Simulation summary

crystal  space group  case  method  remark  result
HZO  Pc  La-on-Hf substitution (LaHf), spin state with total moment 3 μB for defect charge +2 and 2 μB for defect charge +1  HISS  the same atoms are lower as another defect; the spin is unsure; the host also self-traps holes; such values missed their lab check  vertical optical transition energy for hole ionization at q = +2 2.33 eV
amorphous Si2N2O with 1.7 NH2, 3.4 OH and 3.4 NH per nm²  -  surface N atom (bonded to 2 Si, and to O of the adsorbate; 3.4 Å below the adsorbate-free surface's top heavy atom) beside reacted O2 (split into O (on N) and O (on Si)), coverage 0.85 per nm²  PBEsol ΔSCF on r2SCAN+rVV10 geometries  its lab check passed, but had no case like this; one small patch, and a learned potential made the glass; the surface is metastable, as it has a lower form; other products may be lower; less sure, as electrons probably drifted into a level that the hole pulls down  binding energy Eb of the nitrogen 1s level with respect to the vacuum level of the surface without adsorbates (calibrated to one measured line) 404.32 eV; N 1s chemical shift referenced to the substrate's own N 1s line 2.03 eV
Ta(CH₃O)₄(NH)* → Ta(CH₃O)₄N* + H* on the N-terminated ε-TaN(101̄1) surface  -  -  harmonic transition-state theory on RPBE//rev-vdW-DF2  -  log10 k_fwd (s⁻¹) at 200 °C 4.9; log10 k_fwd (s⁻¹) at 300 °C 6.4; log10 k_fwd (s⁻¹) at 400 °C 7.5; log10 of the reverse rate constant in s⁻¹ at 300 °C, per site at unit coverages -5.2
MgCl₂-on-PtSe₂ parallel bilayer in the intermediate stacking midway between AbC AbC and AbC BcA  -  registry given bottom first, anions in caps, strained to a shared lattice constant a  HSE06-D3(BJ) on r2SCAN+rVV10 geometries  not checked against measurements  ΔV (top vacuum − bottom vacuum) 124.3 mV
interstitial La in amorphous Pd₈₀Si₂₀  -  inserted into the largest voids, then relaxed, average over sites  PBEsol on r2SCAN geometries  the same calculation in r2SCAN missed its lab check; a learned potential made the glass; other atoms move most in some hops; single hops understate the barrier to diffusion  single-hop diffusion barrier, easiest hop 1.06 eV
OH-terminated amorphous InGaZnO₄ (6.9 OH nm⁻²)  -  band of the O-H stretch of OH bonded to Ga and In (one mode per cell) at the reacting site before the step O-H* + Si(OEt)4 → O-Si(OEt)3* + EtOH, 1.2 nm² supercell  PBEsol  not checked against measurements; one small patch, and a learned potential made the glass  IIR per cell (E ⊥ surface) 12 km/mol
In₄AsP₃  P4̄3m  Fe interstitial (Feᵢ), alloy with ordered site occupancies  r2SCAN+rVV10 with HSE06 band edges  a lower state may be missing; unreliable, as a larger cell changes the relaxation energy greatly  lattice relaxation energy for electron capture by the +2 charge state 0.24 eV; mean phonon energy ħω for electron capture at q = +2 15 meV
non-crystalline Ga-Zn oxide of metal composition Ga:Zn = 5:1  -  Ga atom (bonded to 4 O; 3.70 Å from the defect) at an O vacancy holding one H (charge -1; as H on metal; the missing O was bonded to 2 Ga and 1 Zn; nearest metals Ga at 1.4 Å, Ga at 1.8 Å, Zn at 2.8 Å, Ga at 3.2 Å and Ga at 3.3 Å)  r2SCAN  such values missed their lab check; a learned potential made the glass; metals trap two of the electrons  nuclear quadrupole coupling constant C_Q of ⁷¹Ga 24.9 MHz; quadrupole asymmetry parameter η 0.46
wurtzite GaN  P63mc  Fe on Ga's site next to Li on Ga's site, charge -1, spin 3, about Cs symmetry, nucleus: Ga with 4 N at 1.94 to 1.95 Å, 3.21 Å from the atom with the most spin, mean of 2 alike  HSE06  a state with opposed spins is lower; not HSE06's ground state; the isotropic part lacks core polarization  smallest-magnitude principal value of the ⁶⁹Ga hyperfine tensor 4.44 MHz; middle principal value of A(⁶⁹Ga) by magnitude 5.08 MHz; largest-magnitude principal value of the ⁶⁹Ga hyperfine tensor 6.82 MHz
silicon-doped Hf₀.₂₅Zr₀.₇₅O₂ in the polar Pca2_1 phase, Si on 6.25% of cation sites  -  zero stress, single Zr₂₃Hf₇Si₂O₆₄ SQS, homogeneous polarization switching via the tetragonal phase  LDA  not checked against measurements; a more distorted form of the stress-free polar phase is lower  ΔEsw (switching barrier) 23.5 meV per formula unit; energy of the polarization-reversed state with respect to the starting state, for a fixed dopant arrangement 16.2 meV per formula unit; spontaneous polarization Ps (half the switched charge along c) 44.8 μC/cm²
the reaction Ti(NH3)CpCl* → TiCpCl* + NH3* on N/Ti-terminated TiN(100)  -  -  rev-vdW-DF2  -  d(Ti–N) at the transition state for the bond being cleaved 2.73 angstrom; abs(ν_imag) at the TS, rigid slab 65 cm^-1; net atomic Bader charges summed over the adsorbate in the transition state 0.02 e; zero-point energy correction to the forward activation energy -0.03 eV
H₃O⁺-assisted hydrolysis of GeH₃–SiH₃ (a cluster mimicking SiGe) at the Ge–Si bond in water  -  extra explicit H2O: 3, etchant: 1 mol/L, pathway: direct, no adduct  ωB97M-V/SMD//B3LYP-D4  this method missed its lab check  Gibbs free energy of the reactant complex relative to the separated reactants at 25 °C 33.2 kJ/mol; Gibbs energy of activation Δ‡G with respect to the separate reactants (Ge-O forms as Ge-Si breaks, transfer of 2 H, T = 25 °C) 203.7 kJ/mol; ΔGPC relative to isolated reactants (T = 25 °C) 24.2 kJ/mol
the reaction Ru(cymene)(tmm)* → Ru(CH2C(CH)CH2)(cymene)* + H* on Ru(0001) precovered with 5.0 O per nm²  -  1.59 nm² cell, cymene: p-cymene, tmm: trimethylenemethane  harmonic transition-state theory on r2SCAN+rVV10//rev-vdW-DF2  the same calculation in rev-vdW-DF2 missed its lab check on clean surfaces' barriers; the barrier may be too low, as DFT didn't follow the whole path; may be too fast, as any rise to the separated fragments isn't counted  log10 k_fwd (s⁻¹) at 200 °C 9.0; log10 k_fwd (s⁻¹) at 300 °C 9.8; log10 k_fwd (s⁻¹) at 400 °C 10.4
molybdenum disilicide  I4/mmm  Pᵢ migration, kick-out path with P replacing lattice Si, slowest axis, lying in the (001) plane  r2SCAN+rVV10 + harmonic transition-state theory on rescaled r2SCAN geometries and vibrations  not checked against measurements; most of the impurity would be trapped at vacancies, so a measured diffusivity would be lower  log10 of the diffusion coefficient in m²/s at 100 °C -26.3; log10 of the diffusion coefficient in m²/s at 400 °C -17.6; log10 of the diffusion coefficient in m²/s at 800 °C -13.5; apparent activation energy of the diffusion coefficient at 400 °C 1.46 eV; log₁₀ of the diffusivity prefactor in m²/s at 400 °C -6.7
Rh at the Σ19 (116)[11̄0] symmetric tilt grain boundary in bcc Mo  -  Mo substitutional site, 1.6 Å off the boundary plane, 1 solute/0.61 nm²  r2SCAN  this method missed its lab check  dopant or impurity segregation energy, bulk Mo substitutional site as zero (negative if trapped) -0.83 eV
non-crystalline In-Ga oxide of metal composition In:Ga = 1:2  -  In atom (bonded to 5 O; 3.17 Å from the defect) at interstitial H (charge -1; as H on metal; nearest metals Ga at 1.6 Å, Ga at 2.0 Å, Ga at 2.9 Å, Ga at 3.0 Å and In at 3.1 Å)  r2SCAN  not checked against measurements; a learned potential made the glass; usually not the lowest form at this charge; without the cell's charged background, about 0.2 eV higher per unit of positive charge; with the core hole its sign may differ  initial-state contribution to the In 1s binding energy shift from the average over In atoms in the defect-free film 0.30 eV; initial-state contribution to the In 1s binding energy shift, referenced to the same atom with no defect present -0.10 eV
α-germanium  -  In–N defect pair (InGe–NGe), C_3v configuration in the 0 charge state, lattice constants fixed at measured values  PBEsol  -  mean N–Ge distance over 3 neighbors of the defect N atom in a 64-site cell with one k-point 2.061 angstrom
cubic diamond (carbon)  -  Be at a substitutional site (BeC), +1 charge state with 3 unpaired e⁻  PBEsol (partly with r2SCAN force constants) + T-matrix  not checked against measurements; leaves out scattering by the defect's spin or reorientation; from a small supercell, whose images affect the defect strongly  ν_res, lowest resonant scattering frequency of phonons, sharp or broad, from phase shifts 28 THz
amorphous multicomponent oxide with In, Ga and Zn cations in a mole ratio of 1:4:1  -  Ga atom (bonded to 4 O; 3.64 Å from the defect) at interstitial H (charge +1; as a hydroxyl; nearest metals Ga at 2.4 Å, Zn at 2.5 Å, In at 2.6 Å, In at 2.8 Å and Zn at 3.4 Å)  HSE06 on r2SCAN geometries  such values missed their lab check; a learned potential made the glass  nuclear quadrupole coupling constant C_Q of ⁷¹Ga 17.8 MHz
tungsten disilicide  I4/mmm  C interstitial (Cᵢ), stablest configuration, C reservoir: diamond  r2SCAN+rVV10 on rescaled r2SCAN geometries  not checked against measurements  heat of solution without zero-point correction 4.79 eV
SiF₄ on IrSi(011) (axes b < a < c), Si termination, precovered with 10.2 F per nm²  -  1.57 nm² surface supercell  r2SCAN+rVV10//rev-vdW-DF2  the same calculation in rev-vdW-DF2 missed its lab check on clean surfaces; the surface itself rearranges; the layer rearranges into a lower form than its reference; the layer has a lower arrangement that the search missed; the search may have missed a lower arrangement of the layer; may include a further rebuilding of the surface  adsorption energy E_ads (negative = bound) -0.27 eV; E_ads − E_ads(clean surface), positive if weaker 0.06 eV
Ni3Si  Pm-3m  dissolved Be, rich limits set by the pure elements or spontaneous vacancies, ignoring other compounds  optB86b-vdW on r2SCAN geometries  the same calculation in r2SCAN missed its lab check; this route is in doubt  activation energy for Ni-vacancy-mediated diffusion at equilibrium under Ni-rich conditions, referenced to the most stable site 2.87 eV; equilibrium activation energy Q for diffusion via Ni vacancies in the Si-rich limit, measured from its lowest-energy site 1.88 eV
O vacancy near the amorphous SiO₂/β-Ga₂O₃(2̄01) interface  -  1.7 Å into the β-Ga2O3 from interface 1, total charge 0, reaction: the O vacancy + H2 → 2 H on its cations  HISS  one path at one site in one model; not checked against measurements  initial-state energy, EIS, with the lone neutral site and H₂ in the gas phase as the energy zero 1.28 eV; saddle-point energy relative to the neutral site and H₂ at infinite separation 2.21 eV; energy change from the isolated neutral site and gaseous H₂ to the final state -0.11 eV
non-crystalline In-Ga oxide of metal composition In:Ga = 3:1  -  O atom (bonded to 2 In and 1 Ga; 2.81 Å from the defect) at interstitial H (charge -1; as H on metal; nearest metals In at 1.9 Å, In at 2.0 Å, Ga at 2.7 Å, In at 3.2 Å and In at 3.2 Å)  r2SCAN  not checked against measurements; a learned potential made the glass; usually not the lowest form at this charge; includes a lasting rearrangement of the glass; without the cell's charged background, about 0.2 eV higher per unit of positive charge; with the core hole its sign may differ  initial-state contribution to the O 1s binding energy shift from the average over O atoms in the defect-free film -0.05 eV; initial-state contribution to the O 1s binding energy shift, referenced to the same atom with no defect present 0.10 eV